First-principles data

HSE06 on r2SCAN geometries predicts that an O atom (bonded to 2 In and 2 Zn; 3.74 Å from the defect) at interstitial H (charge -1; as a hydroxyl; nearest metals Zn at 2.5 Å, In at 2.7 Å, In at 2.8 Å, In at 3.0 Å and Zn at 3.1 Å) in amorphous 2:1:2 indium-gallium-zinc oxide (remark: such values missed their lab check; a learned potential made the glass; metals trap two of the electrons, and in HSE06 such forms are almost never as stable as charge +1; includes a lasting rearrangement of the glass) has an electric quadrupole coupling constant C_Q of the O-17 nucleus of 2.83 MHz.

LDA + Kubo-Greenwood on PBEsol geometries gives randomly distributed substitutional F on Al sites in aluminium [#225] (concentration of 2.9 per 100 host sites, no thermal vibrations, isotropic average) (remark: many defects may have changed form on relaxing) a residual electrical resistivity of 8.6 μΩ-cm and a concentration-normalised residual resistivity of the defects of 3.0 μΩ cm per % of sites.

rev-vdW-DF2 predicts that the reaction MoCp2Cl2* → MoCpCl2* + (Cp)* on Mo(110) precovered with 9.1 NH per nm² (A = 1.75 nm²) (remark: this method missed its lab check on clean surfaces' barriers; the layer has a lower arrangement that the search missed; the layer rearranges into a higher form than its reference, and a lower one may exist; any barrier to entering the layer is left out; only an estimate, as no saddle converged) has a TS energy vs. gas-phase reactant of -0.80 eV.

r2SCAN meta-GGA predicts that an O atom (bonded to 1 In and 2 Ga; 2.73 Å from the defect) at an O vacancy with one H 3.4 Å away (charge -1; as H on metal; the missing O was bonded to 2 In, 1 Ga and 1 Zn; the metals nearest to the vacant site are In at 1.9 Å, In at 1.9 Å, In at 2.5 Å, Zn at 2.5 Å and Ga at 3.3 Å) in amorphous 3:1:1 indium-gallium-zinc oxide (remark: not checked against measurements; a learned potential made the glass; metals trap two of the electrons, and in HSE06 such forms are almost never as stable as charge +1; without the cell's charged background, about 0.2 eV higher per unit of positive charge; with the core hole its sign may differ) has an O 1s binding energy shift in the initial-state approximation, relative to the O mean in the pristine film of -0.43 eV and a ΔE_B(O 1s, initial state) with respect to the same site in the defect-free cell of -0.27 eV.

r2SCAN+rVV10 predicts that the reaction Si-O + CH3OH → Si-OCH3 + H-O of one molecule with one Si-O bond in amorphous SiOCN with 11% H (modelled as Si40O40N18C10H14) (at one 1.64 Å bond picked as typical, with the attacked Si bonded to 2 O and 2 C, and the leaving O to 2 Si at an angle of 120° to the bond) (remark: the glass is a bond-switching model) has a zero-point correction ΔE_ZPE for the intact molecule adjacent to the bond before reaction (vs. isolated molecule and pristine glass) of 0.05 eV.

PBEsol + non-self-consistent spin-orbit coupling on rescaled r2SCAN geometries gives an isolated 2.43 nm thick (010) slab of hafnium disilicide [#63] (16 atomic layers thick, terminated on each side by Si 2.10 Å above the next Hf plane before relaxation, current in the [001] direction at 300 K) (remark: not checked against measurements) a ballistic conductance per unit width of 12.9 G₀/nm, a ballistic Landauer conductance per cross-sectional area G/A of 0.413 ×10¹⁵ S/m², a ballistic conductance per unit area relative to bulk of 0.992 and a σ/σ_bulk in the constant relaxation time approximation with τ = τ_bulk of 0.927.

HSE06 ΔSCF gives an O atom (bonded to 1 Ge at 1.75 Å and 1 Hf at 2.10 Å with an angle of 155°; 3.2 Å from the defect's centre; 0.6 Å into the amorphous HfO2 from the interface) at a Ge dangling bond (backed by three Ge) with added F (charge 0; 0.1 Å into the amorphous HfO2 from the interface) in a stack of HfO2-covered Ge(001) (remark: atoms' shifts narrowly missed their lab check; one small model of the interface; includes a wider rearrangement of the stack; atoms move off their sites) an O 1s core-level shift relative to the same atom in the defect-free structure of 0.45 eV.

r2SCAN+rVV10 gives a neutral S atom on Si's site in otherwise bare Si(001)-2×1 surface with a full top layer of Ge atoms (surface supercell of 2.36 nm²) (remark: this method missed its lab check; includes a rearrangement of the surface; may include the trapping of the dopant's carrier) an E_seg(9→4), site below a dimer row, negative = favourable of -1.41 eV.

HSE06 on r2SCAN+rVV10 geometries predicts that Sn-doped polar orthorhombic HfO2 (Pca2₁) with Sn on 6.25% of cation sites (uniform cation-plane-crossing switching path through Pbcm (oxygen crosses), (111) film, ε_biax = +2%, one quasirandom Hf30Sn2O64 cell) (remark: not checked against measurements) has a polarization reversal barrier of 218.7 meV per formula unit.

HSE06 hybrid DFT predicts that bismuth at a substitutional site paired with platinum at a substitutional site in diamond cubic elemental silicon (total magnetic moment 1 μB for q = 0 and 0 μB for q = -1, metastable configuration at q = -1) (remark: the spin is unsure; such barriers missed their lab check, and real ones can be far lower) has a Marcus electron-capture barrier, q = 0 of 0.12 eV and an activation barrier for capture of a hole at charge -1, Marcus model of 2.10 eV.

r2SCAN meta-GGA predicts that an added oxygen atom in amorphous Ru46W28N26 (in one cell, at the most stable site, with nearby atoms W 2.00, Ru 2.07, W 2.07, W 2.21 Å away) (remark: a most stable site has a host atom moved to another place, and a lower one may have been missed; a learned potential made the glass) has an O Bader charge of -1.15 e, an O partial volume (approx.) of 6.5 Å^3 and a largest displacement magnitude among host atoms (on N) of 1.66 Å.

PBEsol on HSE06 geometries predicts that Rh on Hf's site in monoclinic HfO2 [P21/c] (charge +2, spin 3/2, about C1 symmetry, nucleus: O with 3 Hf at 2.05 to 2.12 Å, 5.18 Å from the atom with the most spin) (remark: a lower, rearranged state exists) has a ¹⁷O Fermi contact term of -2.31 MHz, a ¹⁷O anisotropic HFCC A_aniso (A∥ = A_iso + 2A_aniso) of -5.16 MHz and a local spin population from Voronoi analysis of 0.103 electrons.